First-principles data

With LAK on r2SCAN geometries, we obtain for an O atom (bonded to 2 In and 1 Zn; 2.88 Å from the defect) at an O vacancy (charge +2; the missing O was bonded to 2 In and 1 Zn; nearest metals In at 2.2 Å, In at 2.4 Å, Zn at 2.6 Å, Zn at 3.7 Å and Zn at 3.7 Å) in amorphous InGaZnO4 of low density (5.53 g/cm³) (remark: such values missed their lab check; a learned potential made the glass) a ¹⁷O QCC (C_Q) of 4.17 MHz.
With r2SCAN, we obtain for an O atom (bonded to 4 In; 2.60 Å from the defect) at an O vacancy holding one H (charge -1; as H on metal; the missing O was bonded to 4 In; nearest metals In at 1.9 Å, In at 2.0 Å, In at 2.3 Å, In at 2.3 Å and Ga at 3.5 Å) in amorphous phase of In-Ga-Zn-O with 3:1:2 cation stoichiometry (remark: such values missed their lab check; a learned potential made the glass; metals trap two of the electrons, and in HSE06 such forms are almost never as stable as charge +1; the sign means little, as η is near 1) a ¹⁷O QCC (C_Q) of -1.84 MHz and a ηQ of 0.96.
With r2SCAN with semicore states, we obtain for an O atom (bonded to 3 In and 1 Zn at 1.93 to 2.49 Å) in amorphous In-Ga-Zn oxide (In:Ga:Zn = 4:1:1) (defect-free, quenched sample 4) (remark: such values missed their lab check; a learned potential made the glass) a ¹⁷O QCC (C_Q) of 1.50 MHz.
With LAK on r2SCAN geometries, we obtain for an O atom (bonded to 1 Ga and 2 Zn; 3.47 Å from the defect) at an O vacancy (charge 0; the missing O was bonded to 1 In and 3 Zn; nearest metals In at 1.5 Å, Zn at 1.8 Å, Zn at 1.9 Å, Zn at 2.6 Å and Zn at 3.0 Å) in amorphous phase of In-Ga-Zn-O with 5:1:6 cation stoichiometry (remark: such values missed their lab check; a learned potential made the glass) a ¹⁷O QCC (C_Q) of -3.01 MHz.